Calculated properties

NbCaBa2S6 (space group #12), at p = 4 GPa by DFT (PBEsol) → V/N 23.1 A^3/atom
CrTlO2Cl2 (space group #25), FM by r²SCAN+rVV10 → V/N 18.1 A^3/atom
Al3ZnCo4 (space group #123) by AM05 → V/N 11.2 A^3/atom
MnFe2Co2 (space group Fmm2) by MEAM (force field) → V/N 11.5 A^3/atom
PbSnLa4O10 (space group #10), +3% [010] uniaxial strain by DFT (PBEsol) → V/N 13.8 A^3/atom
PdRhMo6 (space group #200) by HSE06 hybrid DFT → V/N 15.1 A^3/atom
TiNb4 (space group C2/m) by DFT (PBEsol) → V/N 17.3 A^3/atom
FeV3Nb2 (space group #166), biaxially strained by +0.8% in the (0001) plane by SevenNet-0 (machine-learned potential) → V/N 14.7 A^3/atom
Co5Pd4Ni (space group P3m1), +2% uniaxial strain along [1-100] by DFT (PBEsol) → V/N 12.4 A^3/atom
NbV2TiO8 (space group #10) by r2SCAN meta-GGA → V/N 10.6 A^3/atom
CsMnO2 (space group Fd-3m) by DFT (PBEsol) → V/N 19.2 A^3/atom
Hf3Ta4TiSi4 (space group Amm2), -2% biaxial strain in the (001) plane by HSE06 hybrid DFT → V/N 16.3 A^3/atom